Computed values

Mn3Se2S4 (P21/c, no. 14) by r2SCAN meta-GGA => crystal density 4.22 g/cm³, energy above the lowest-energy combination of other phases 88 meV/atom, cohesive energy 3.62 eV/atom
tetragonal BaMoO4 by r2SCAN meta-GGA => crystal density 4.91 g/cm³, energy above the lowest-energy combination of other phases -116 meV/atom, cohesive energy 5.93 eV/atom; vs experiment: density 4.975 g/cm³ (scheelite)
Ag3Sb (Pmmn, no. 59) by r2SCAN meta-GGA => crystal density 9.50 g/cm³, energy above the lowest-energy combination of other phases 44 meV/atom, cohesive energy 2.74 eV/atom, DOS(EF) 0.20 per eV per atom; vs experiment: Ag3Sb (dyscrasite, Pmm2): density 9.75 g/cm³ (X-ray density from cell)
Heusler ScCo2Sn by r2SCAN meta-GGA => crystal density 7.78 g/cm³, energy above the lowest-energy combination of other phases -16 meV/atom, cohesive energy 4.55 eV/atom, DOS(EF) 0.26 per eV per atom
W2MnB2 (P4/mbm, no. 127) by r2SCAN meta-GGA => crystal density 13.91 g/cm³, energy above the lowest-energy combination of other phases -56 meV/atom, cohesive energy 6.74 eV/atom, DOS(EF) 0.32 per eV per atom
CsLiCdTe2 (I-4m2, no. 119) by r2SCAN+rVV10 => crystal density 5.06 g/cm³, energy above the lowest-energy combination of other phases -48 meV/atom, cohesive energy 2.81 eV/atom
BaFe2(P2O7)2 (P-1, no. 2) by r2SCAN+U => crystal density 3.49 g/cm³, energy above the lowest-energy combination of other phases -32 meV/atom
K2HfF6 (Fm-3m) by r2SCAN meta-GGA => crystal density 4.00 g/cm³, energy above the lowest-energy combination of other phases 92 meV/atom, cohesive energy 5.10 eV/atom; vs experiment: K2HfF6 (C2/c): density 4.76 g/cm³
Ti6SiC4 (P63/mmc, no. 194) by r2SCAN meta-GGA => crystal density 4.56 g/cm³, energy above the lowest-energy combination of other phases 65 meV/atom, cohesive energy 6.64 eV/atom, DOS(EF) 0.46 per eV per atom
FeInF6 (R-3, no. 148) by r2SCAN+U => crystal density 4.34 g/cm³, energy above the lowest-energy combination of other phases 7 meV/atom
HfVSi (P4/nmm, no. 129) by r2SCAN meta-GGA => crystal density 9.00 g/cm³, energy above the lowest-energy combination of other phases -85 meV/atom, cohesive energy 6.02 eV/atom, DOS(EF) 0.39 per eV per atom
HfWO4 (C2/m, no. 12) by r2SCAN meta-GGA => crystal density 10.27 g/cm³, energy above the lowest-energy combination of other phases 139 meV/atom, cohesive energy 7.10 eV/atom